bare cubic TaN(100), distorted, surface Ta atom (bonded to 5 N, and to O of the adsorbate; 0.3 Å below the adsorbate-free surface's top heavy atom; one of 2 alike) beside intact adsorbed MoO2Cl2, coverage 0.65 per nm²; r2SCAN+rVV10 (remark: the thin slab distorts; the surface is metastable, as it has a lower form); shortest bond length Ta-N 2.22 Å; longest bond length Ta-N 2.41 Å; bond length Ta-O (to the adsorbate) 1.90 Å
hydroxylated α-cristobalite SiO$_2$(101) (single silanols, 4.9 OH/nm²), Ta atom (in C10H29N4Ta; bonded to 4 N, and to O of the surface) of reacted Ta(NtBu)(NMe2)3 (turned into C10H29N4Ta (with H2 from the slab, on O)), coverage 0.61 per nm²; r2SCAN+rVV10 (remark: other products may be lower); shortest bond length Ta-N 1.76 Å; longest bond length Ta-N 2.27 Å; bond length Ta-O (to the surface) 1.96 Å; height above the adsorbate-free surface's top heavy atom 1.9 Å
bare Ir(111), Ta atom (bonded to 5 N, and to 2 Ir of the surface) of intact adsorbed Ta(NMe2)5, coverage 0.98 per nm²; r2SCAN+rVV10 (remark: partly dissociated, with a bond stretched by over 18%); shortest bond length Ta-N 2.06 Å; longest bond length Ta-N 2.45 Å; shortest bond length Ta-Ir (to the surface) 2.71 Å; longest bond length Ta-Ir (to the surface) 2.86 Å; height above the adsorbate-free surface's top heavy atom 2.5 Å